DFT results

When substitutional Zn on the Al site paired with substitutional Zr on the Al site (Zn_{Al}–Zr_{Al}) in AlN (aluminum nitride) (charge +1, spin 1/2, about Cs symmetry, nucleus: N with 3 Al at 1.90 Å and 1 Zn at 2.18 Å, with the most spin) is calculated with PBEsol on HSE06 geometries, the ¹⁴N isotropic hyperfine coupling constant is 10.2 MHz, the ¹⁴N anisotropic hyperfine constant b (A∥ = a + 2b) is 18.8 MHz, the quadrupolar coupling constant CQ for nitrogen-14 is 3.78 MHz and the Voronoi atomic spin population ρ is 0.397 electrons. We ran ωB97X-D3(BJ) on the gas-phase reaction RuCl4 + H2O2 → Ru(OOH)Cl3 + HCl and found that its Ru-O distance (new bond, first product) is 1.80 Å, its Mayer bond order of the first product's new ruthenium–oxygen bond is 1.20, its first product's Hirshfeld charge on ruthenium is 0.55 e, its r(H–Cl) for the bond formed in the second product is 1.28 Å and its BO_Mayer(H–Cl) of the new bond in product 2 is 0.99. When the reaction Ga(C2H5)3(g) → Ga(C2H5)2* + C2H5* (dissociative adsorption) at the two atoms of one dimer (bare As and bare As) on clean AlAs(001)-c(4×4)β (the dimer is the middle one of its block, 1.28 nm² cell) is calculated with HSE06-D3(BJ)//r2SCAN+rVV10 (remark: not checked against measurements; other bonds change too), the energy of the product relative to the separated reactants is -0.43 eV. We ran r2SCAN+rVV10 on a C atom (in C5HF6O2; bonded to H and 2 C) of reacted hexafluoroacetylacetone (enol) (split into C5HF6O2 (on Mg) and H (on O)) on bare, unpassivated (100) MgO (coverage 0.71 per nm²) (remark: other products may be lower) and found that its carbon–hydrogen bond length is 1.08 Å, its d(C–C) is 1.41 Å and its Δz above the uppermost heavy atom of the adsorbate-free surface is 2.7 Å. When an isolated In adatom on TiN(111) with F adsorbed at full coverage on the would-be N sites of the next layer is calculated with r2SCAN+rVV10 (remark: this method missed its lab check on metal adatoms; an idealized termination), the adsorption energy relative to the free atom (negative = bound) is -0.910 eV. We ran RPBE//rev-vdW-DF2 on the reaction NH3* + F* → NH2* + HF* on Ru(0001) precovered with 13.8 O per nm² (1.02 nm² cell) (remark: not checked against measurements; the layer rearranges into a higher form than its reference, and a lower one may exist) and found that its ΔE of reaction with adsorbates at infinite separation is -0.51 eV. When an In atom (bonded to 6 O; to 5 O without the defect; 2.72 Å from the defect) at an O vacancy holding one H (charge +1; as H on metal; the missing O was bonded to 2 In and 2 Ga; nearest metals Ga at 1.8 Å, Ga at 2.6 Å, In at 2.7 Å, Ga at 3.5 Å and Ga at 3.5 Å) in a-In-Ga-O (cation ratio In:Ga = 2:1) is calculated with LAK on r2SCAN geometries (remark: such values missed their lab check, which had only other elements; a learned potential made the glass; includes a lasting rearrangement of the glass), the ¹¹⁵In quadrupole coupling C_Q (eQV_zz/h) is -399 MHz. When an In atom (bonded to 5 O and 1 H; to 5 O without the defect; 2.12 Å from the defect) at interstitial H (charge -1; as H on metal; nearest metals In at 1.9 Å, In at 2.1 Å, Ga at 2.3 Å, Ga at 2.6 Å and In at 2.8 Å) in amorphous In-Ga-Zn oxide (In:Ga:Zn = 10:1:1) is calculated with HSE06 on r2SCAN geometries (remark: such values missed their lab check, which had only other elements; a learned potential made the glass; usually not the lowest form at this charge), the ¹¹⁵In quadrupole coupling C_Q (eQV_zz/h) is -223 MHz.